Calculated properties

We ran DLPNO-CCSD(T)/CBS//B3LYP-D4 plus ωB97M-V/SMD solvation on the aqueous cleavage of the Si-Sn bond of SiH2(OH)-SnH3 (a cluster model of SiGeSn) by HF2⁻ (3 further explicit waters, etchant at 1 mol/L, direct path with no adduct) (remark: this method missed its lab check; in ωB97M-V/SMD it lies below a neighboring minimum, so is no barrier from that side) and found that its Gibbs energy of the third transition state relative to the separated reactants (H transfer, 25 °C) is -6.2 kJ/mol.

When water-induced Ge–O bond scission in aqueous GeCl3-OGeH3 (a molecular model of GeO2) (pure water, 3 explicit water molecules added, via the associative pathway) is calculated with ωB97M-V/C-PCM//B3LYP-D4 (remark: this method missed its lab check; in ωB97M-V/SMD it lies below a neighboring minimum, so is no barrier from that side), the Gibbs energy of the third transition state relative to the separated reactants (H transfer, 25 °C) is 23.7 kJ/mol.

When the reaction of SiH2(NH2)-NHSiH3 (H-rich nitride or polysilazane model cluster) with liquid water to break the Si–N bond (pure water, 3 explicit water molecules added, via the associative pathway) is calculated with PBE0-D3(BJ)/SMD//B3LYP-D4 (remark: this method missed its lab check; in ωB97M-V/SMD it lies below a neighboring minimum, so is no barrier from that side), the Gibbs energy of the third transition state relative to the separated reactants (H transfer, 25 °C) is 13.6 kJ/mol.

We ran LC-ωPBE-D3(BJ)/SMD//B3LYP-D4 on the aqueous cleavage of the Ga-O bond of Ga(OH)2(H2O)-OIn(OH)2(H2O) (a cluster model of an oxide of In, Ga, Zn or Sn, such as IGZO or ITO) by HF with H3O⁺ (3 extra explicit H2O, [preassociated etchant] = 1 M, via initial coordination of the entering group to the metal) (remark: this method missed its lab check; in ωB97M-V/SMD it lies below a neighboring minimum, so is no barrier from that side; includes the metal's uptake of water; the metal may hold too few waters; forms with a further bridge, which can be much lower, were left out) and found that its Gibbs energy of the third transition state relative to the separated reactants (Ga-O breaks and H transfer, 25 °C) is -66.2 kJ/mol.